Within rev-vdW-DF2, the band of the O-H stretch of hydrogen-bonded OH bonded to Hf and Si (the higher in wavenumber of 2 such; one mode per cell) at the reacting site after the step O-H* + HfCl4 → O-HfCl3* + HCl on alpha-quartz SiO2(10-10) carrying 7.6 vicinal silanols per square nanometre (1.3 nm² per periodic cell) (remark: such values missed their lab check in r2SCAN+rVV10; the product may have lower forms) is found to have a harmonic wavenumber of 3456 cm-1.

The band of the antisymmetric Mo-O stretch of O bonded to three Mo (the higher in wavenumber of 2 such; one mode per cell) at the reacting site after the step OH* → O* + H* (earlier: OH is adsorbed alone) on clean Mo(110) surface (1.1 nm² per periodic cell) was studied in rev-vdW-DF2 (remark: such values missed their lab check in r2SCAN+rVV10; the product may have lower forms), where its harmonic wavenumber equals 399 cm-1.

The band of the bend of CH bonded to two C and Ru (the 5th highest in wavenumber of 6 such; 2 modes per cell) at the reacting site after the step RuCp2 → Ru(C5H5)* + C5H5* on bare Ta(110) (1.2 nm² cell) was studied in PBEsol (remark: such values missed their lab check in r2SCAN+rVV10; the product may have lower forms), where its harmonic wavenumber (intensity-weighted mean) equals 849 cm-1.

Within rev-vdW-DF2, the band of the skeletal bend at C bonded to three C and Ru (mixed with the C-C stretch of CH2 bonded to two C; rock of CH3 bonded to C; the higher in wavenumber of 2 such; one mode per cell) at the reacting site after the step O-H* + Ru(EtCp)2 → O-Ru(EtCp)* + EtCpH on (0001)-oriented α-Al2O3 with a hydroxylated surface (15.3 bridging OH sites/nm²) (1.4 nm² per periodic cell) (remark: such values missed their lab check in r2SCAN+rVV10; the product may have lower forms) is found to have a harmonic wavenumber of 612 cm-1.

Within r²SCAN+rVV10, the band of the O-H stretch of OH bonded to Ga and In (one mode per cell) at the reacting site after the step O-H* + O-SiH2(NHtBu)* → (O)2SiH2* + tBuNH2 (earlier: SiH2(NHtBu)2 binds at O-H and loses NHtBu as tBuNH2) on amorphous InGaZnO4 with 6.9 OH per nm² (1.2 nm² cell) (remark: such values missed their lab check in r2SCAN+rVV10; one small patch, and a learned potential made the glass; the product may have lower forms) is found to have a harmonic wavenumber of 3767 cm-1, an anharmonic wavenumber (Morse estimate) of 3580 cm-1 and a harmonic wavenumber with D in place of H of 2742 cm-1.

Within r²SCAN, an interstitial H atom in zircon (ZrSiO4) (charge +1, C1 symmetry, local vibrational mode: the 4th highest of 4, mostly of atoms other than the defect's H, in a phonon gap) (remark: its lab check passed, but had no case like this) is found to have a harmonic wavenumber of 768 cm-1 and a harmonic wavenumber (D in place of the defect's H) of 759 cm-1.

Within rev-vdW-DF2, the band of the antisymmetric Si-N stretch of NH2 bonded to two Si (one mode per cell) at the reacting site before the step N-MoCl4* + NH3 → N-MoCl3(NH2)* + HCl (earlier: MoCl5 binds at N-H and loses Cl as HCl; one surface proton had also moved) on β-Si3N4(0001) functionalized with NH2 at 6.0/nm² and NH at 6.0/nm² (1.5 nm² per periodic cell) (remark: such values missed their lab check in r2SCAN+rVV10; less sure, as it couples to atoms that were held) is found to have a harmonic wavenumber of 699 cm-1.

Within r²SCAN+rVV10, the band of the C-C stretch of CH3 bonded to C (mixed with the rock of CH3 bonded to C; the higher in wavenumber of 2 such; 2 modes per cell) at the reacting site after the step O-H* + Hf(NEtMe)4 → O-Hf(NEtMe)3* + HNEtMe on (2×1)-reconstructed Si(100) surface with each dimer capped by one OH and one H and all OH on the same side of the row (1.2 nm² per periodic cell) (remark: the product may have lower forms) is found to have a harmonic wavenumber (intensity-weighted mean) of 1075 cm-1.

Within PBEsol, the band of the bend of OH bonded to two Hf (the 2nd highest in wavenumber of 6 such; one mode per cell) at the reacting site after the step O-H* + TaCl5 → O-TaCl4* + HCl on hydroxylated (-111) face of monoclinic-phase HfO2 with singly coordinated OH at 2.3 nm⁻² and bridging OH at 2.3 nm⁻² (1.3 nm² per periodic cell) (remark: such values missed their lab check in r2SCAN+rVV10; the product may have lower forms) is found to have a harmonic wavenumber of 1093 cm-1.

A defect pair of N replacing O and Li replacing Ga in monoclinic gallium oxide (charge +2, at a 3-fold site of O and a 4-fold site of Ga, C1 symmetry, local vibrational mode: the 2nd highest of 3, an asymmetric O-N-O stretch) was studied in PBEsol at r²SCAN's lattice (remark: its lab check passed, but had no case like this), where its harmonic wavenumber (80-site cell, one k-point) equals 990 cm-1.

The band of the C-H stretch of CH3 bonded to N (the higher in wavenumber of 2 such; 2 modes per cell) at the reacting site after the step SiMe3(NMe2) → SiMe3* + NMe2* on Ge(100)-p(2×2) (clean, buckled dimers) (1.3 nm² per periodic cell) was studied in rev-vdW-DF2 (remark: the product may have lower forms), where its harmonic wavenumber (intensity-weighted mean) equals 2903 cm-1.

Within rev-vdW-DF2, the band of the Al-C stretch of CH3 bonded to Al and Ru (mixed with the Al-O stretch of O bonded to Al and three Ru; the higher in wavenumber of 2 such; one mode per cell) at the reacting site after the step AlMe3 → AlMe2* + Me* on Ru(0001) + 1/4 ML O (hcp hollows, 2×2) (1.0 nm² per periodic cell) (remark: such values missed their lab check in r2SCAN+rVV10; the product may have lower forms) is found to have a harmonic wavenumber of 562 cm-1.

A defect pair of P on the In site and N replacing P in zincblende indium phosphide (F-43m) (charge 0, C3v symmetry, local vibrational mode: the 4th highest of 7 found about its light atoms, mostly of atoms other than the defect's N and P, 2-fold degenerate, in a phonon gap) was studied in r²SCAN (remark: its lab check passed, but had no case like this; further local modes may be missing), where its harmonic wavenumber equals 279 cm-1.

K on Sn's site next to interstitial H in α-SnO (P4/nmm) (charge 0, C1 but nearly Cs symmetry, local vibrational mode: the 2nd highest of 3, a bend or wag of H across its bond to O) was studied in RPBE at r²SCAN's lattice (remark: the structure may be metastable in r2SCAN), where its harmonic wavenumber equals 1000 cm-1.

Within PBEsol, the band of the Hf-O stretch of OH bonded to Hf and Zr (mixed with the bend of OH bonded to Hf and Zr; Hf-O stretch of O bonded to Hf and two Zr; one mode per cell) at the reacting site after the step O-H* + HfCl4 → O-HfCl3* + HCl on hydroxylated m-ZrO2(-111) surface at a bridging OH coverage of 4.5 nm⁻² (1.3 nm² per periodic cell) (remark: such values missed their lab check in r2SCAN+rVV10; the product may have lower forms; less sure, as it couples to atoms that were held) is found to have a harmonic wavenumber of 581 cm-1.

Within PBEsol at r²SCAN's lattice, a defect pair of P replacing Si and B replacing Si in β-silicon carbide (3C polytype, charge 0, Cs symmetry, local vibrational mode: the 3rd highest of 4, in a phonon gap) (remark: its lab check passed, but had no case like this) is found to have a harmonic wavenumber of 707 cm-1.